{"formula": "orthorhombic Al₂Si₂O₇", "sg": "Pnma, No. 62", "case": "(010) slab", "xc": "r2SCAN", "γ_surf [J m-2]": 0.93}
{"formula": "orthorhombic SiTe₂", "sg": "Fdd2, No. 43", "case": "(111) slab", "xc": "r2SCAN+rVV10", "γ_surf [J m-2]": 0.25}
{"formula": "hexagonal HoScRe₃Os", "sg": "P6₃mc, No. 186", "case": "(202̄1) slab", "xc": "r2SCAN", "γ_surf [J m-2]": 2.59}
{"formula": "VMo2Si6", "sg": "C222", "case": "(201) surface", "xc": "r2SCAN", "γ_surf [J m-2]": 2.09}
{"formula": "rhombohedral KBa₆TaSi₆F₄₂", "sg": "R3̄, No. 148", "case": "(145̄0) slab", "xc": "r2SCAN", "γ_surf [J m-2]": 0.33}
{"formula": "Nb4WSb4O19", "sg": "Cc", "case": "(015) surface", "xc": "r2SCAN", "γ_surf [J m-2]": 0.75}
{"formula": "tetragonal ordered Mg₀.₅Zn₀.₅Pt", "sg": "I4/mmm, No. 139", "case": "(110) slab", "xc": "r2SCAN", "γ_surf [J m-2]": 1.72}
{"formula": "tetragonal Zn₃Al₆SiP₄Se₈", "sg": "I4̄, No. 82", "case": "(107) slab", "xc": "r2SCAN", "remark": "may be polar", "γ_surf [J m-2]": 0.74}
{"formula": "tetragonal YB₄", "sg": "P4/mbm, No. 127", "case": "(201) slab", "xc": "r2SCAN", "γ_surf [J m-2]": 2.15}
{"formula": "cubic NiCuP₆", "sg": "Pn3̄, No. 201", "case": "(100) slab, treated as non-magnetic", "xc": "r2SCAN", "γ_surf [J m-2]": 0.88}
{"formula": "Ni2PtGa3", "sg": "Cmmm", "case": "(010) surface, no spin", "xc": "r2SCAN", "γ_surf [J m-2]": 1.55}
{"formula": "VRu3Ir2", "sg": "P1", "case": "(010) surface", "xc": "r2SCAN", "γ_surf [J m-2]": 2.97}
{"formula": "triclinic Zn₄Ti₃Ge₃O₁₆", "sg": "P1̄, No. 2", "case": "(110) slab", "xc": "r2SCAN", "γ_surf [J m-2]": 1.00}
{"formula": "monoclinic Pt₃Rh₆Se₁₆", "sg": "P2/m, No. 10", "case": "(101) slab", "xc": "r2SCAN+rVV10", "γ_surf [J m-2]": 0.56}
{"formula": "orthorhombic Ca₅Sn₂Te₈", "sg": "Immm, No. 71", "case": "(010) slab", "xc": "r2SCAN", "γ_surf [J m-2]": 0.39}
{"formula": "RhPt6Ge", "sg": "I-42m", "case": "(301) surface", "xc": "r2SCAN", "γ_surf [J m-2]": 1.66}